Calculated properties

| Crystal | Symmetry | System | Method | Result |
|---|---|---|---|---|
| Cd2ZnSe2S | Cmc21 | (110) surface, ending in ZnS over CdSe | r2SCAN+rVV10 | surface energy per unit area 0.5 J/m^2 |
| NaBa₄Sb₃O₁₂ | Im3̄m, #229 | Vac_Ba center | r2SCAN with HSE06 band edges | number of unpaired electrons per defect of charge +2 0.00; number of unpaired electrons per defect of charge -1 1; number of unpaired electrons per defect of charge -2 0.00 |